{"formula": "MgCl2 in its bulk form", "sg": "R-3m", "case": "etch reaction MgCl2(s) + 2 H(Me2amd)(g) → Mg(Me2amd)2(g) + 2 HCl(g) (Me2amd = N,N'-dimethylacetamidinate)", "xc": "ωB97M-V//r2SCAN+rVV10", "remark": "only r2SCAN+rVV10 has a lab check's verdict", "overall reaction energy per atom removed [eV]": 3.35}